DFT results

r2SCAN+rVV10 run on amorphous HfO2 with 6.7 F per nm², reaction MoO2Cl2 → MoO2Cl* + Cl* at a full inhibitor layer of butanethiol (bound by BuSH + F* → C4H9S* + HF; 4.2 per nm²), less one molecule per cell,, 1.19 nm² cell (remark: not checked against measurements; one patch of a glass that a learned potential made; other bonds change too; the slab has a lower form) finished: ΔE, separated reactants → adsorbed products = -0.99 eV
r2SCAN+rVV10 run on TiN(100) (clean surface), reaction [C4H9S]* + Si2Cl6 → Cl* + [C4H9S]Si(SiCl3)Cl2 at a full inhibitor layer of butanethiol (bound by BuSH → C4H9S* + ½ H2; 5.6 per nm²), less one molecule per cell,, simulation cell cross-section 1.78 nm² (remark: the reference layer relaxed to a lower form) finished: qB(reacting Ti, TS) from Bader charge analysis = 1.89 e, qB(reacting S, TS) from Bader charge analysis = -0.54 e, qB(reacting Si, TS) from Bader charge analysis = 2.06 e, qB(reacting Cl, TS) from Bader charge analysis = -0.77 e
transition-state theory on rev-vdW-DF2//r2SCAN+rVV10 run on bare W(110), tetrakis(dimethylamido)hafnium adsorbed on a full inhibitor layer of (dimethylamino)dimethyl(3,3,3-trifluoropropyl)silane (bound by SiMe2(C2H4CF3)(NMe2) → SiC6H13NF3* + CH3*; 1.3 per nm²), less one molecule per cell,, 1.48 nm² cell, gas at 10 Pa (remark: not checked against measurements; with estimated vibrations) finished: lg θeq for molecular adsorption at 250 °C, with no reactions considered = 0.0
r2SCAN+rVV10 run on Cl-covered α-cristobalite SiO2(101) (Cl coverage 4.9 nm⁻²), reaction Mo(PhEt)2 → Mo(PhEt)* + PhEt (Mo(PhEt)2 = bis(ethylbenzene)molybdenum), simulation cell cross-section 1.63 nm² (remark: not checked against measurements) finished: ΔE_rxn (separated reactants → separated products) = 2.22 eV
r2SCAN+rVV10 run on clean (0001) surface of ruthenium, reaction C3H8ClSi* → CH2* + C2H6ClSi* at a full inhibitor layer of chlorotrimethylsilane (bound by SiMe3Cl → SiC3H8Cl* + ½ H2; 2.5 per nm²), simulation cell cross-section 1.57 nm² (remark: this method missed its lab check on layers' densities and losses; some of the layer's molecules broke further as it was packed) finished: activation barrier = 0.03 eV
transition-state theory on optB88-vdW//r2SCAN+rVV10 run on clean (111) surface of copper, reaction Cu(dmap)2 → C10H23CuN2O2* + H* (by C-H scission; Cu(dmap)2 = bis(1-dimethylamino-2-propoxo)copper), 1.48 nm² slab cell, gas phase at 10 Pa (remark: r2SCAN+rVV10 missed its lab check on sticking probabilities; a lower, reacted state exists; assumes that the H is carried off; with estimated vibrations) finished: base-10 logarithm of the per-site net rate in s⁻¹ at 150 °C, assuming no competing reactions = 1.3, base-10 logarithm of the per-site net rate in s⁻¹ at 250 °C, assuming no competing reactions = 3.4, base-10 logarithm of the per-site net rate in s⁻¹ at 350 °C, assuming no competing reactions = 4.1, base-10 logarithm of the per-site net rate in s⁻¹ at 450 °C, assuming no competing reactions = 4.1